When Hf₀.₅Zr₀.₅O₂, polar orthorhombic Pca21 structure, O sublattice 3.12% vacant with no charge compensation (fully relaxed, one Hf₁₆Zr₁₆O₆₂ SQS, uniform switching through the tetragonal P4_2/nmc structure) is calculated with PBEsol (remark: the same calculation in r2SCAN+rVV10 missed its lab check; real films switch at far lower fields), the intrinsic coercive field from the maximum slope of the switching path, forward is 14.8 MV/cm and the intrinsic coercive field from the maximum slope of the switching path, backward is 14.7 MV/cm. We ran transition-state theory on CCSD(T)//PBE0-D3(BJ) on the gas-phase reaction BiH2(OiPr) → BiH3 + Me2CO (remark: not checked against measurements) and found that its log10[k∞(200 °C)/s⁻¹] is -9.1, its log10[k∞(300 °C)/s⁻¹] is -5.2 and its log10[k∞(400 °C)/s⁻¹] is -2.4. We ran ωB97M(2) with measured sublimation enthalpies on the reaction Ru(EtCp)(dmpd)(g) + 2 CH3OH(g) → Ru(s) + 7 C2H4(g) + 2 CO(g) (dmpd: 2,4-dimethylpentadienyl) (remark: the same calculation in ωB97M-V missed its lab check) and found that its 298 K reaction enthalpy is 4.96 eV. We ran PBE0-D3(BJ)//ωB97X-D3(BJ) on gaseous Co(NH2NH)Cp and found that its energy of the quartet relative to the doublet is 15.3 kJ/mol. We ran HSE06 ΔSCF on an O atom (bonded to 2 Ga at 1.93 to 1.99 Å and 2 Zn at 2.11 Å; 3.9 Å from the defect's centre; 3.9 Å into the amorphous InGaZnO4 from the interface) at N on O's site with added H (charge 0; 0.6 Å into the amorphous InGaZnO4 from the interface) in a stack of amorphous SiO2 on amorphous InGaZnO4 (model 2) (remark: atoms' shifts narrowly missed their lab check; one small model of the interface) and found that its O 1s core-level shift relative to the same atom in the defect-free structure is -0.03 eV. We ran DD-r2SCAN on interstitial H in C (Fd-3m) (in its lowest form at each charge) and found that its V_rel (q = 0) is 4.9 Å3, its formation energy sensitivity to equibiaxial tensile strain in the (001) plane for the defect with charge 0, ∂E_form/∂ε is -256 meV/%, its rate of change of the formation energy with uniaxial-stress tensile strain along [110], q = 0, lowest value over orientations is -237 meV/% and its rate of change of the formation energy with uniaxial-stress tensile strain along [110], q = 0, highest value over orientations is -17 meV/%. We ran DD-r2SCAN on an antimony-on-silicon substitution in β-trisilicon tetranitride (overall spin moment 1 μB when the defect charge is -2, 0 μB when it is -3) (remark: it has rearranged away from the named sites) and found that its configuration coordinate displacement ΔQ for the -2/-3 transition is 4.45 amu^½ Å and its maximum ionic displacement between the -2 and -3 charge states is 0.74 Å. We ran PBEsol on the band of the Si-H stretch of SiH bonded to two Ge and Si (mixed with the Si-H stretch of SiH bonded to three Ge; 2 modes per cell) at the reacting site before the step Si-H* + Hf(NMe2)4 → Si-Hf(NMe2)3* + HNMe2 on H-passivated Si₀.₅Ge₀.₅(100)-2×1 surface with one H atom per dimer atom (1.2 nm² supercell) (remark: not checked against measurements; one random arrangement of the alloy; rough, from few k-points) and found that its total in-plane IR intensity per cell (both components added) is 58 km/mol. When a sulfur-on-silicon substitution in 4H-carborundum (at a cubic (k) Si lattice site, total spin moment 1 μB in the -1 charge state and 0 μB in the -2 charge state) is calculated with r²SCAN (remark: one charge would lose its carrier to a band; this method missed its lab check), the (1-/2-) defect level above the top of the valence band is 2.66 eV and the (1-/2-) defect level below the bottom of the conduction band is -0.05 eV. We ran RPBE on r2SCAN+rVV10 geometries on a short-circuited Al(111)/wurtzite Al₀.₆₇Sc₀.₃₃N(0001)/Al(111) capacitor (8 cation planes thick, ordered alloy with zigzag chains of the rarer cation, fcc Al strained to fit the film, abrupt single-domain model, with 1/3 N added for each outermost cation at its top interface, polarized toward the top interface) (remark: not checked against measurements; an electrode reconstructed; an electrode reconstructed in the reference capacitor; includes any change in the interface's reconstruction) and found that its uncorrected E_form relative to the stoichiometric interface, with the nitrogen chemical potential set by N₂ at 0 K is -1.68 eV per N added. We ran optB88-vdW//rev-vdW-DF2 on the reaction 2 Ru(C6H6)(chd)(g) + 3 SiH3N(CH3)2(g) → Ru2Si3(s) + 2 C6H6(g) + 3 CH3NCH2(g) + 6 C2H2(g) + 8 H2(g) (chd: 1,3-cyclohexadiene) (remark: this method missed its lab check, putting depositions too far uphill) and found that its electronic reaction energy ΔE_r is 12.97 eV, its reaction free energy at 200 °C with each gas at 1 bar is 1.81 eV, its reaction free energy at 300 °C with each gas at 1 bar is -0.17 eV and its reaction free energy at 400 °C with each gas at 1 bar is -2.17 eV. When an N dangling bond (backed by two Si) near the interface of Si2N2O on Si(001) (4.6 Å into the amorphous Si2N2O from interface 1, total charge 0, reaction: N• + H2 → N-H + H) is calculated with HSE06 + transition-state theory with a kT/h prefactor (remark: one path at one site in one model; not checked against measurements), the log10(k_rev/s⁻¹) with zero-point energy correction at 125 °C is 7.2 and the log10(k_rev/s⁻¹) with zero-point energy correction at 400 °C is 9.8. We ran r2SCAN+rVV10 on the reaction Si-O + H2O → Si-OH + H-O of one molecule with one Si-O bond in amorphous HfSiO4 (at one 1.62 Å bond picked as typical, with the attacked Si bonded to 4 O, and the leaving O to 2 Si at an angle of 133° to the bond, with the molecule beside it, before it reacts) (remark: a learned potential made the glass) and found that its atoms-in-molecules (AIM) charge on the Si undergoing attack is 3.25 e, its QTAIM charge of the leaving O atom is -1.63 e, its AIM charge on the oxygen atom from the reactant molecule is -1.25 e and its Bader charge on the transferred H atom is 0.64 e. When C in place of N at the 180° domain wall on (10-10) in wurtzite AlN (the zigzag inversion boundary IDB*, at +2% biaxial strain across the polar axis, charge -1, one defect per 93 Å² of wall, wall moving held flat) is calculated with PBEsol on r2SCAN+rVV10 geometries (remark: not checked against measurements; uncorrected for its images' field, which can attract the wall), the energy barrier for the domain wall to step through the defect in the easier direction is 2.161 eV, the domain-wall step barrier through the defect, harder direction is 2.188 eV, the ΔE_barrier for the DW to pass the defect, overall, easier direction is 2.336 eV and the largest overall uphill energy for the domain wall to get past the defect, harder of the two directions is 2.356 eV. We ran HSE06 on r2SCAN geometries on a Ga atom (bonded to 4 O; 3.60 Å from the defect) at an O vacancy (charge +2; the missing O was bonded to 3 In; nearest metals In at 2.3 Å, In at 2.5 Å, In at 3.0 Å, In at 3.2 Å and In at 3.5 Å) in amorphous In-Ga-Zn oxide (In:Ga:Zn = 10:1:1) (remark: such values missed their lab check; a learned potential made the glass) and found that its nuclear quadrupole coupling constant C_Q of ⁷¹Ga is 16.6 MHz. We ran LDA on PBEsol geometries on antisite disorder in PdSi (Pnma) (long-range order parameter 0.75, where 1 is ordered and 0 random) (remark: a cell changed shape, which a film might not allow) and found that its electronic density of states at the Fermi energy, N(E_F) is 0.30 states/(eV atom) and its ΔE per atom with respect to the ideal crystal is 0.155 eV per atom. We ran r²SCAN on AlN (wurtzite), Zn content 16.7% and Zr content 16.7% of cation sites ((0001) layer biaxially strained by 0%, one quasi-random Al₃₂Zn₈Zr₈N₄₈ structure, one polar domain) (remark: not checked against measurements) and found that its piezoelectric coefficient e33 is 2.01 C/m2, its piezoelectric coefficient e31 is -0.65 C/m2, its piezoelectric coefficient e15 is -0.30 C/m2 and its e31,eff of a substrate-clamped thin film is -1.56 C/m2. We ran r²SCAN on a free-standing 1.06 nm diameter [100] nanowire of Ag (Fm-3m) (21 atoms per repeat, 300 K, current along the wire) (remark: not checked against measurements) and found that its Sharvin conductance is 9.89 G₀, its conductance per unit cross-section in the ballistic limit is 0.866 ×10¹⁵ S/m², its (G_bal/A)/(G_bal/A)_bulk is 1.01 and its (σ/τ)/(σ/τ)_bulk at equal constant τ is 0.795. We ran RPBE on r2SCAN+rVV10 geometries on single Mn atom on freestanding pristine monolayer 1H-MoTe₂ (remark: the same calculation in r2SCAN+rVV10 missed its lab check) and found that its depth of the deepest binding site below the free-atom energy (positive if bound) is 2.06 eV and its relative energy of the permeation transition state (reference: isolated atom) is 0.64 eV. We ran rev-vdW-DF2 on Rh(Me-amd)(CO) adsorbed on Rh(111) (Me-amd: N,N'-dimethylacetamidinate) (remark: this method missed its lab check) and found that its ΔE_form, energy zero set by solid Rh and CH₄, NH₃, H₂O and H₂ gases is 4.53 eV. We ran LC-ωPBE-D3(BJ)/SMD//B3LYP-D4 on the formation of HfCl(OH)₃ and Y(OH)₃(H₂O) from HCl and Y(OH)₂(OHf(OH)₃)(H₂O) in aqueous solution (solutes in molecular (undissociated) form, 1 M in pure water, implicit solvation only) (remark: checked against only a few measurements) and found that its free-energy change ΔG from reactants to products at 25 °C is -29.5 kJ/mol. We ran r2SCAN+rVV10 on the reaction SiH2Cl2(g) → SiHCl2* + H* (dissociative adsorption) at neighbouring atoms of two dimers in one row (bare Si and bare Si) on H/Si(001)-(2×1), H-covered everywhere but the reaction site (surface cell area 2.36 nm²) and found that its d(Si-Si) of the new bond, product is 2.33 Å and its r(H-Si), bond formed, in the product geometry is 1.49 Å. We ran ωB97X-D3(BJ) on the gas-phase abstraction pathway from RuCl₄ + SiH₃ to RuCl₃ + SiH₃Cl and found that its partial atomic charge (Hirshfeld) on Ru in product 1 is 0.49 e, its Si–Cl internuclear separation for the new bond in the second-listed product is 2.05 Å, its Mayer bond order of the new Si-Cl bond in the second product is 1.13 and its charge on the silicon centre in the second product by Hirshfeld partitioning is 0.34 e. When a Zn atom (bonded to 3 O and 1 H; to 5 O without the defect; 1.63 Å from the defect) at an O vacancy holding one H (charge -1; as H on metal; the missing O was bonded to 1 In, 1 Ga and 1 Zn; nearest metals Zn at 1.6 Å, Ga at 2.1 Å, In at 2.7 Å, In at 3.6 Å and In at 3.7 Å) in underdense amorphous InGaZnO₄ of density 5.24 g/cm³ is calculated with LAK on r2SCAN geometries (remark: such values missed their lab check; a learned potential made the glass; metals trap two of the electrons, and in HSE06 such forms are almost never as stable as charge +1; includes a lasting rearrangement of the glass), the C_Q(⁶⁷Zn) is -23.5 MHz. We ran PBE0-D3(BJ) on the gas-phase reaction PH2(SH) → PH + H2S (remark: not checked against measurements) and found that its ΔH_rxn at 298 K is 223.5 kJ/mol and its ΔS_rxn at 298 K and 1 bar is 135 J/(mol K). When BuOH adsorbed on bare monoclinic WO3(001) (non-dissociative adsorption, θ = 0.92 nm⁻²) is calculated with r2SCAN+rVV10, the shortest O-W bond length between adsorbate and surface is 2.25 Å, the shortest H-bond donated by the adsorbate (O–H···O, H···acceptor distance) is 1.90 Å, the largest Δr(C–O) upon adsorption is 0.028 Å, the largest Δr(O–H) upon adsorption is 0.014 Å and the largest Δr(C–H) upon adsorption is -0.010 Å. When nitrogen in an interstitial position in 3R-indium(II) selenide is calculated with r2SCAN+rVV10 (remark: the spin is unsure; a lower state may be missing), the number of unpaired spins in charge state 0 is 1, the number of unpaired spins in charge state -1 is 0.0 and the on-site magnetic moment of N in the 0 charge state, integrated over the PAW sphere is 0.60 μB. We ran r2SCAN+rVV10 on the reaction SiHCl3(g) → SiHCl2* + Cl* (dissociative adsorption; SiHCl2 goes to the Si atom and Cl to the Ga atom) at the two atoms of one dimer (bare Si and bare Ga) on otherwise H-covered Si(001)-2×1 (2.36 nm² cell) (remark: not checked against measurements) and found that its adsorption energy prior to reaction, negative for binding is -0.45 eV and its reaction energy with the separated reactants as the zero of energy, to the product is -1.38 eV. We ran HSE06 ΔSCF on r2SCAN geometries on a Zn atom (neighbours O at 1.97, 1.98 and 2.02 Å; H at 1.63 Å; nearest metal Zn at 2.63 Å; 1.63 Å from the defect) at an O vacancy holding two H (charge 0; as two H on metals; the missing O was bonded to 1 In and 3 Zn; nearest metals Zn at 1.9 Å, Zn at 2.1 Å, Zn at 2.3 Å, In at 2.6 Å and Zn at 3.1 Å) in amorphous 1:1:4 indium-gallium-zinc oxide (remark: not checked against measurements; a learned potential made the glass) and found that its ΔBE(Zn 2p) relative to the Zn mean in the defect-free film is 0.30 eV. We ran transition-state theory on rev-vdW-DF2//r2SCAN+rVV10 on the reaction [C2H3O2]* + Ru(tmm)(CO)3 → [C2H3O2]Ru(tmm)(CO)2* + CO (Ru(tmm)(CO)3 = tricarbonyl(trimethylenemethane)ruthenium) at a full inhibitor layer of acetic acid (bound by AcOH + OH* → C2H3O2* + H2O; 6.7 per nm²), less one molecule per cell, on a-HfO₂ slab with 6.7 surface OH per nm² (cell footprint 1.19 nm², gas pressure set to 10 Pa) (remark: not checked against measurements; an unconfirmed saddle; one patch of a glass that a learned potential made; with estimated vibrations) and found that its log10 of the site-normalized net reaction rate in s⁻¹ at 150 °C, with competing channels neglected is -16.9, its log10 of the site-normalized net reaction rate in s⁻¹ at 250 °C, with competing channels neglected is -13.8 and its log10 of the site-normalized net reaction rate in s⁻¹ at 350 °C, with competing channels neglected is -11.6. When Pt₂Al₃ (P3̄m1, no. 164) (stoichiometric compound) is calculated with RPBE + transition-state theory with r2SCAN vibrations (remark: the same calculation in r2SCAN missed its lab check on diffusion in compounds; a lower path may exist), the local Arrhenius slope −k_B ∂ln D/∂(1/T) at 300 °C for net-transport, non-tracer D of Pt along c is 4.16 eV, the log₁₀(D_c / cm² s⁻¹) for net Pt transport at 100 °C (non-tracer) is -55.7, the log₁₀(D_c / cm² s⁻¹) for net Pt transport at 300 °C (non-tracer) is -36.1 and the log₁₀(D_c / cm² s⁻¹) for net Pt transport at 400 °C (non-tracer) is -30.6. We ran r²SCAN on an O atom (bonded to 2 In and 1 Zn; 2.61 Å from the defect) at interstitial H (charge -1; as H on metal; nearest metals In at 1.9 Å, In at 1.9 Å, Zn at 2.8 Å, Zn at 2.9 Å and In at 3.1 Å) in a-In-Zn-O (cation ratio In:Zn = 5:1) (remark: not checked against measurements; a learned potential made the glass; usually not the lowest form at this charge; includes a lasting rearrangement of the glass; without the cell's charged background, about 0.2 eV higher per unit of positive charge; with the core hole its sign may differ) and found that its O 1s BE shift (initial state only) vs. mean O BE of the defect-free film is -0.51 eV and its initial-state O 1s core-level binding energy shift relative to the same atom in the defect-free structure is -0.43 eV.